Crystal	Space group	System	Functional	Remark	Formation energy [eV/atom]
MoNi₃	#59	-	PBEsol	-	-0.12
ThMn₂Si₂	#139	-	PET-OMat-S (machine-learned potential)	not the ground state	-0.64
Zn5STe4	R3m	-	SevenNet-l3i5 (machine-learned potential)	-	-0.51
ordered In₀.₁₂₅Ga₀.₆₂₅Al₀.₂₅Se	#156	-	PBE+D3(BJ)	-	-0.56
BaSrHfNbO₆	#216	-	r²SCAN	-	-3.41
InCuGa₂O₄	#187	-	PBE	-	-1.35
SnReS₂Se₂	#156	-	LDA	-	-0.23
ordered Hg₀.₇₅Zn₀.₂₅Te	#115	-	AM05	-	-0.16
Ni₆MoO₁₂	#148	-	PBE+U	-	-1.04
GaS	-	sheet	PBE	-	-0.66
Ba₂BiTaO₆	#25	-	r²SCAN	doubtful: it includes the strain energy of another functional's geometry	-2.68
Ag6BiSbO8	P2	-	MACE-MPA-0 (machine-learned potential)	-	-0.67
paraelectric hexagonal ScMnO₃	-	-	PBEsol	-	-2.66
HfTaSe₄	#164	-	rev-vdW-DF2	-	-1.04
ordered GaSe₀.₁₂₅S₀.₈₇₅	#156	-	PBE+D3(BJ)	-	-0.70
Ag₂Nb₈O₂₁	#12	-	PBEsol	-	-2.50
WPtS₄	-	2D sheet	PBE+SOC	doubtful: it includes the strain energy of another functional's geometry	-0.28
Pt₂Cd₃Sn	#160	-	optB88-vdW	-	-0.26
ZrTa7Si8	Pmmm	-	MACE-MPA-0 (machine-learned potential)	-	-0.27
SiGa	#119	-	PET-OMAD-S (machine-learned potential)	-	0.19
GeIn₂S₂Te₂	#44	-	SevenNet-l3i5 (machine-learned potential)	-	-0.24
Hf₂ZrSnO₈	#121	-	MACE-MPA-0+D3(BJ) (machine-learned potential)	-	-3.22
HfNb₃Si₄	#59	-	PBEsol	-	-0.45
Rb₂Fe₂As₂O₇	#44	-	PBE+U	-	-1.82